First-principles data

Crystal & Symmetry & Theory & Remark & ΔH_f [eV atom⁻¹] \\
\hline
rhombohedral SrGeBr & R-3m & DFT-LDA & doubtful: it includes the strain energy of another functional's geometry & -1.44 \\
Ta6PtAg & Pm-3 & HSE & doubtful: it includes the strain energy of another functional's geometry & -0.12 \\
rhombohedral La2Al2Te & R-3m & HSE & - & -1.12 \\
tetragonal CaGa2Se4 & P-42m & GGA-PBEsol & - & -0.87 \\
orthorhombic SrCaAg2Zn2Si4 & C222 & HSE & - & -0.30 \\
HfS2 & P21/c & MACE-MPA-0 (machine-learned potential) & - & -1.45 \\
hexagonal Y3NiIn2Al3 & P-62m & optB86b-vdW & doubtful: it includes the strain energy of another functional's geometry & -0.57 \\
LaAlSeS & Pm & AM05 & - & -1.35 \\